PET-OMat-S (machine-learned potential) predicts that InAl2Bi3 (Imm2) has a Voigt–Reuss–Hill shear modulus of 18.29 GPa, a Hill Young's modulus E_H of 46.77 GPa, a ν (Hill average) of 0.279, a polycrystalline P-wave velocity of 3.109 km s⁻¹, a shear sound speed (polycrystalline) of 1.721 km s⁻¹ and a Debye temperature from elastic constants of 173.4 K.
PBEsol predicts that Cs2HfCl4Br2 (I4/mmm) has a Voigt–Reuss–Hill shear modulus of 6.01 GPa, a Hill Young's modulus E_H of 15.23 GPa, a ν (Hill average) of 0.266, a polycrystalline P-wave velocity of 2.105 km s⁻¹ and a shear sound speed (polycrystalline) of 1.188 km s⁻¹.
PET-MAD-S 1.6 (machine-learned potential) predicts that Cu2ZnGeSeS2Te (Cm) has a Voigt–Reuss–Hill shear modulus of 29.17 GPa, a Hill Young's modulus E_H of 76.24 GPa, a frequency of the highest optical mode at Γ in the computed cell of 306.9 cm^-1, an alloy formation enthalpy from the Cm parent compounds Cu2ZnGeS3Te and Cu2ZnGeSe3Te of 7.686 meV per atom, a ν (Hill average) of 0.307 and a polycrystalline P-wave velocity of 4.486 km s⁻¹.
PET-OMAD-S (machine-learned potential) gives LiAg2Ge (Fm-3m) a Voigt–Reuss–Hill shear modulus of 23.37 GPa, a Hill Young's modulus E_H of 63.68 GPa, a C11 of 84.94 GPa, a C12 of 73.49 GPa, a C44 of 53.52 GPa and a ν (Hill average) of 0.363.